{"formula": "C15 TiCr₂", "case": "dilute Cd dopant", "xc": "r²SCAN", "enthalpy of solution of Cd [eV]": 2.19, "ΔH_sol(Cd) at saturation [eV]": 2.45, "Cd-induced volume change per dopant atom [Å³]": 2.0}
{"formula": "Sc₂MoO₆", "sg": "P321", "xc": "r²SCAN", "V/N [Å^3/atom]": 12}
{"formula": "tetragonal SrHfO3", "sg": "I4/mcm", "xc": "HSE", "calculated band-gap energy [eV]": 5.7, "measured": "SrHfO3 (cubic perovskite, Pm-3m): band gap = 6.1 eV"}
{"formula": "TlGe₃SbTe₅", "sg": "R3m", "xc": "HSE", "calculated band-gap energy [eV]": 0.7}
{"formula": "In₅P₃S₃", "sg": "Cm", "case": "neutral sulfur vacancy (V(S))", "xc": "r2SCAN+rVV10", "change in total cell magnetization due to one vacancy [μ_B]": 0.00}
{"formula": "SrZnBi₂ (103) surface", "sg": "I4/mmm", "xc": "r2SCAN+rVV10", "γ_surf [J m-2]": 0.6}
{"formula": "Ca₃La₂Ag₃TiF₁₈", "sg": "P1", "xc": "PBE0", "largest local moment [μ_B]": 0.77, "magnetization [T]": 0.03, "FM stabilisation energy against the most favourable competing order [meV per magnetic atom]": 0.0}
{"formula": "Fe2P-type Pt2Ge", "sg": "P-62m", "xc": "r²SCAN", "V/N [Å^3/atom]": 15}